Computed values

crystal & symmetry & system & theory & result \\
\hline
NbTiZr$_{2}$N$_{4}$ & No. 99 & C on the N site (C$_{\mathrm{N}}$) (next to 4 Nb, 1 Ti and 1 Zr), 1 in 16 & PBEsol & density of states N(E) averaged over approximately E$_{F}$ ± 0.4 eV 0.377 states/eV per atom \\
InPdZr$_{6}$ & No. 200 & - & LDA & density of states N(E) averaged over approximately E$_{F}$ ± 0.4 eV 1.086 states/eV per atom \\
rhombohedral Ni$_{3}$C & - & Ta on the Ni site (Ta$_{\mathrm{Ni}}$), 4.17% Ta & vdW-DF-C09 & density of states N(E) averaged over approximately E$_{F}$ ± 0.4 eV 0.610 states/eV per atom \\
Ti2SiMoC4 & P3m1 & Ga substituting for Si (site 1 of 2), 1 in 6 & vdW-DF2 & density of states N(E) averaged over approximately E$_{F}$ ± 0.4 eV 0.404 states/eV per atom \\
1T-VS2 & P-3m1 & - & LDA & density of states N(E) averaged over approximately E$_{F}$ ± 0.4 eV 0.701 states/eV per atom; maximum site-projected spin moment 0.000 μB \\
ZrHf$_{3}$S$_{7}$Te & No. 6 & neutral H interstitial defect (H$_{\mathrm{i}}$), 24-atom cell & r2SCAN+D3(BJ) & density of states N(E) averaged over approximately E$_{F}$ ± 0.4 eV 0.226 states/eV per atom \\
D022 Al$_{3}$V & - & Ir on the vanadium site (Ir$_{\mathrm{V}}$), 1 in 9 & SOGGA11 & density of states N(E) averaged over approximately E$_{F}$ ± 0.4 eV 0.366 states/eV per atom \\
PtPdSn4 & P4/mmm & neutral Pd interstitial, 24-atom cell & HISS & density of states N(E) averaged over approximately E$_{F}$ ± 0.4 eV 0.315 states/eV per atom \\
In$_{5}$Ag$_{9}$ & No. 156 & Cd on the In site (Cd$_{\mathrm{In}}$) (site 4 of 5), 20% Cd & SOGGA & density of states N(E) averaged over approximately E$_{F}$ ± 0.4 eV 0.323 states/eV per atom \\
CdYb$_{2}$S$_{4}$ & No. 141 & In on the Cd site (In$_{\mathrm{Cd}}$), 1 in 4 & r2SCAN+SOC & density of states N(E) averaged over approximately E$_{F}$ ± 0.4 eV 2.642 states/eV per atom \\
NdTlS2 & R-3m & Bi substituting for Nd, 1 in 7 & PBEsol & density of states N(E) averaged over approximately E$_{F}$ ± 0.4 eV 0.949 states/eV per atom; spin polarization near E$_{F}$ 99.38 %; total spin magnetic moment of the cell 18 μB; maximum site-projected spin moment 2.899 μB \\
RuRhNi2Al4 & P4/mmm & - & optB86b-vdW & density of states N(E) averaged over approximately E$_{F}$ ± 0.4 eV 0.446 states/eV per atom \\
Sn$_{3}$WS$_{5}$Se$_{3}$ & No. 8 & Bi on the S site (Bi$_{\mathrm{S}}$) (site 1 of 3), 1 in 10 & PBEsol & density of states N(E) averaged over approximately E$_{F}$ ± 0.4 eV 0.261 states/eV per atom \\
Bi$_{2}$Lu$_{2}$Cs$_{2}$S & No. 139 & neutral vacant Lu site (Va$_{\mathrm{Lu}}$), 35-atom cell & MS-B86bl & density of states N(E) averaged over approximately E$_{F}$ ± 0.4 eV 0.300 states/eV per atom \\
Hf$_{5}$ScSi$_{4}$ & No. 83 & neutral vacant Si site (Va$_{\mathrm{Si}}$), 40-atom cell & r2SCAN+SOC & density of states N(E) averaged over approximately E$_{F}$ ± 0.4 eV 0.703 states/eV per atom \\
AuCu14Zn & Amm2 & - & PBEsol & density of states N(E) averaged over approximately E$_{F}$ ± 0.4 eV 0.298 states/eV per atom \\
Cu2PdSiTe4 & I-42m & neutral Cu-on-Si antisite, 32-atom cell & HSE06 & density of states N(E) averaged over approximately E$_{F}$ ± 0.4 eV 0.429 states/eV per atom \\
CdO & No. 225 & - & SCAN & density of states N(E) averaged over approximately E$_{F}$ ± 0.4 eV 0.194 states/eV per atom \\
1T-TiSe$_{2}$ & - & Re on the Ti site (Re$_{\mathrm{Ti}}$), 11.1% Re & rev-vdW-DF2 & density of states N(E) averaged over approximately E$_{F}$ ± 0.4 eV 0.462 states/eV per atom \\
BiAuOS & No. 67 & Sn on the Bi site (Sn$_{\mathrm{Bi}}$), 1 in 8 & optB86b-vdW & density of states N(E) averaged over approximately E$_{F}$ ± 0.4 eV 0.154 states/eV per atom \\
SnIr$_{4}$Sr$_{2}$Sb$_{3}$ & No. 115 & neutral vacant Sr site (Va$_{\mathrm{Sr}}$), 30-atom cell & optB88-vdW & density of states N(E) averaged over approximately E$_{F}$ ± 0.4 eV 0.576 states/eV per atom \\
TiAgAl2 & P4mm & neutral Al vacancy (next to 4 Ag and 8 Al), 32-atom cell & HSE06 & density of states N(E) averaged over approximately E$_{F}$ ± 0.4 eV 0.435 states/eV per atom \\
RuMg$_{3}$ & No. 139 & neutral vacant Ru site (Va$_{\mathrm{Ru}}$), 32-atom cell & r2SCAN+SOC & density of states N(E) averaged over approximately E$_{F}$ ± 0.4 eV 0.507 states/eV per atom \\
PtIr$_{3}$ & No. 123 & - & LAK & density of states N(E) averaged over approximately E$_{F}$ ± 0.4 eV 1.002 states/eV per atom \\